Computed values

Calculations on Hf2TiO6 (Pbcn) with r2SCAN+rVV10 yield an average surface energy of the equilibrium crystal shape of 1.59 J/m^2, a flatness of the crystal's equilibrium form of 1.12, an elongation ratio of the Wulff shape of 1.04 and an E_form (5 nm NP) of -3.535 eV/atom.

With r2SCAN+rVV10, we obtain for Y7Te2 (Pnma) an E_form of -0.67 eV/atom.

Calculations on Zr8N5 (P-4m2) with r2SCAN+rVV10 yield a net magnetic moment μ of 0.00 μB per atom.

With r2SCAN+rVV10, we obtain for the (2 1 1) surface plane of cadmium metaniobate (CdNb2O6) (Pbcn) a surface formation energy of 1.20 J/m^2.

Calculations on the (1 0 1) surface plane of NiPd3S4 (P42/m) (sites: 1) with the study of adsorption in the RPA (on RPBE's orbitals and r2SCAN's structures) yield an adsorption energy ΔE_ads of C at the random-phase approximation (RPA) level of 2.95 eV.

With r²SCAN, we obtain for GdGa3 (P63/mmc) a shear modulus G of 50 GPa and an elastic modulus of 124 GPa.

Calculations on the (1 0 0) surface plane of V11Ge8 (Pnma) with RPBE yield an E_ad of H using RPBE of -0.74 eV.

Calculations on Y2CS (R-3m) (gap: HSE06, wavelength: 589, thickness: 500) with an independent-particle absorption spectrum (r2SCAN, shifted to HSE06's gap) yield a calculated absorption onset relative to the band gap of 0.31 eV, an index of refraction at 589 nm of 3.17 and a birefringence value (Δn) at λ = 589 nm of 0.292.

With r2SCAN+U+rVV10, we obtain for Mn3In2Cl8 (R-3m) a net magnetic moment μ of 0.00 μB per atom.

Calculations on interstitial O in hexagonal Pd2Ge (P-62m) with r²SCAN yield a binding energy of an extra oxygen atom to the host lattice of -0.33 eV, an effective volume of one added oxygen atom of 11.9 Å^3 and a change in total cell magnetisation on addition of one oxygen atom of 0.00 Bohr magnetons.

Calculations on Al15Ge16SbO48 (P312) with r²SCAN yield a volume per atom of 11.9 A^3/atom.

Calculations on Ra3V4O13 (C2/c) with r²SCAN yield an elongation ratio of the Wulff shape of 1.08, a flatness of the crystal's equilibrium form of 1.27, a fraction of the Wulff shape covered by the predominant {hkl} family of 32 %, an average surface energy of the equilibrium crystal shape of 0.49 J/m^2, an E_form (5 nm NP) of -2.849 eV/atom and an ECS sphericity of 0.901.